According to DFT-HSE06, a P interstitial (P_i) in zinc-blende gallium monophosphide (#216) (charge 0, spin 1/2, about Cs symmetry, nucleus: P with 4 Ga at 2.32 to 2.36 Å, 3.79 Å from the atom with the most spin, mean of 2 alike) (remark: the isotropic part lacks core polarization) has a ³¹P isotropic hyperfine interaction a_iso of 46.4 MHz and a ³¹P dipolar HFC A_dip (A∥ = A_iso + 2A_dip) of 5.67 MHz. At the r²SCAN on HSE06 geometries level, the vacancy-vacancy pair (v_P–v_In) in zinc-blende indium monophosphide (charge -1, spin 1/2, about C3v symmetry, nucleus: P with 4 In at 2.56 Å, 6.32 Å from the atom with the most spin, mean of 6 alike) (remark: this charge is never the stable one; the isotropic part lacks core polarization) shows a ³¹P isotropic hyperfine interaction a_iso of 12.3 MHz and a ³¹P dipolar HFC A_dip (A∥ = A_iso + 2A_dip) of 2.22 MHz.